DFT results

With HSE06+D3(BJ), we obtain for the W_Hf substitutional defect near the interface of amorphous HfO₂ on 1L WS₂ (2.8 Å from interface 1 in a-HfO₂, coordinated by 6 O) (remark: one site in one model; shallow levels aren't counted) a stable charge q (EF at the ML WS₂ VBM) of 2 e and a net charge of the most stable defect state when the Fermi level is aligned with the CBM of the WS₂ monolayer of 1 e.